We ran DFT-PBEsol on a neutral Ni vacancy (next to 6 Al, 4 Ni and 2 Ti) in Al4 Mo1 Ni2 Ti1 in No. 25 (periodic cell with 32 atoms) and found that its density of states N(E) averaged over approximately E$_{F}$ ± 0.4 eV is 0.652 states/eV per atom.
Experiment gives Cu (Fm-3m) a work function of 4.7 eV (approximate value, photoelectric). We ran OFR2 on the 9R copper (0001) surface (12.4 Å slab) (remark: doubtful: the k-mesh, or the interpolation on it, may be too coarse) and found that its work function φ is 4.91 eV.
When Ba4 P1 Pt1 in No. 15 is calculated with DFT (r2SCAN), the cell volume per atom is 47.8 Å³/atom.
When a neutral Zr vacancy in Al1 Hf2 Zr1 in No. 123 (periodic cell with 32 atoms) is calculated with DFT (r2SCAN), the average outward displacement of the defect's nearest neighbors is -0.029 Å and the maximum host-atom displacement is 0.070 Å.
When the Hg2 Se1 Te2 Zn1 (010) surface in No. 8 (4.4 Å slab) is calculated with PBEsol+D3, the electron affinity χ is 3.37 eV.
When Ni1 P3 Si2 in No. 44 is calculated with DFT-PBEsol, the density of states N(E) averaged over approximately E$_{F}$ ± 0.2 eV is 0.234 states/eV per atom.
We ran mBEEF on Sr substituting for K in K2ScRuO6 in Fm-3m (1 in 8) and found that its density of states N(E) averaged over approximately E$_{F}$ ± 0.4 eV is 0.467 states/eV per atom.
We ran DFT (r2SCAN) on the (100) surface of Rb2AgAuH6 in I4/mmm (5.8 Å film) and found that its surface energy γ is 0.19 J m⁻².
When the (0001) surface of MnIr2Al4 in R-3m (13.4 Å film) is calculated with PBEsol+SOC, the work function φ is 4.20 eV.
We ran DFT (r2SCAN) on Ba2CN2Br2 in C2/m and found that its cell volume per atom is 26.8 Å³/atom.
We ran r²SCAN+SOC on Pb substituting for Si in Nb3Si2 in P4/mbm (1 in 12) and found that its ΔE$_{sub}$ is 3.42 eV.
We ran DFT-PBEsol on a neutral H interstitial defect in Au1 Co4 Nb1 in No. 216 (periodic cell with 24 atoms) and found that its density of states N(E) averaged over approximately E$_{F}$ ± 0.4 eV is 1.276 states/eV per atom, its near-E$_{F}$ spin polarization is -48.90 %, its M$_{tot}$ per cell is 11.04 μB and its maximum local spin moment is 0.959 μB.
We ran r²SCAN+rVV10 on the Co1 Cu1 La2 O6 (11$\bar{2}$0) surface in No. 148 (10.9 Å slab) (remark: doubtful) and found that its maximum local spin moment is 2.188 μB.
When Sn substituting for Sb (next to 3 Pt) in Ba2PtCuSb2 in P-6m2 (1 in 8) is calculated with DFT-PBEsol, the density of states N(E) averaged over approximately E$_{F}$ ± 0.4 eV is 0.420 states/eV per atom.
When Na4MgZnCl4Br4 in Immm is calculated with DFT (r2SCAN), the mixing enthalpy with respect to Cmmm Na$_{2}$MgCl$_{2}$Br$_{2}$ and Cmmm Na$_{2}$ZnCl$_{2}$Br$_{2}$ is 0.526 meV/atom.
When the As1 Ga1 In1 N1 (010) surface in No. 8 (5.5 Å slab) is calculated with rev-vdW-DF2, the calculated E$_{g}$ is 0.38 eV.
We ran DFT-PBEsol on ordered GaTa$_{0.75}$Nb$_{0.25}$O$_{4}$ in No. 5 (remark: doubtful) and found that its m$_{h}$* (harmonic average over directions) is 2.082 m_e.
When NiPdPt6Ge4 in Pm is calculated with DFT (LDA), the density of states N(E) averaged over approximately E$_{F}$ ± 0.4 eV is 0.275 states/eV per atom.
When ordered Sc$_{0.2}$In$_{0.6}$Al$_{0.2}$N in No. 44 is calculated with SG4, the calculated E$_{g}$ is 0.51 eV.
We ran hybrid DFT (HSE06) on the In6 Sc5 Ti1 (001) surface in No. 71 (6.6 Å slab) and found that its density of states N(E) averaged over approximately E$_{F}$ ± 0.2 eV is 0.607 states/eV per atom, its near-E$_{F}$ spin polarization is -13.26 % and its maximum local spin moment is 1.638 μB.
When a neutral H interstitial defect in Mg2 Pd3 Sc1 in No. 123 (periodic cell with 24 atoms) is calculated with r²SCAN+SOC, the density of states N(E) averaged over approximately E$_{F}$ ± 0.4 eV is 0.409 states/eV per atom.
We ran hybrid DFT (HSE06) on the (100) surface of SrMg2Bi2 in C2/m (9.8 Å film) (remark: doubtful: it includes the strain energy of another functional's geometry) and found that its surface energy γ is 0.69 J m⁻².
When a neutral Si vacancy in Cu1 Si1 Y1 in No. 187 (36-atom cell, μ$_{i}$ = μ$_{i}$(pure element)) is calculated with PET-MAD-S 1.6 (machine-learned potential), the defect formation enthalpy ΔH$_{f}$ is 2.57 eV.
When the As1 Ni1 O4 (110) surface in No. 109 (13.2 Å slab) is calculated with HISS (remark: doubtful: it includes the strain energy of another functional's geometry), the surface energy γ is 0.66 J m⁻².